Simulation summary

Formula  System  Theory  Remark  XPS chemical shift ΔE_b of the In 3d level relative to its mean in the defect-free film [eV]
InGaZnO₄ (amorphous)  In atom (with a share of the trapped electrons; neighbours O at 2.06, 2.22, 2.23, 2.29 and 2.53 Å; nearest metal In at 2.82 Å; 2.01 Å from the defect) at an O vacancy (charge 0; the missing O was bonded to 3 In and 1 Ga; nearest metals In at 1.9 Å, In at 2.0 Å, In at 2.5 Å, Ga at 2.5 Å and Ga at 2.9 Å)  LAK ΔSCF on r²SCAN geometries  not checked against measurements; a learned potential made the glass  -0.13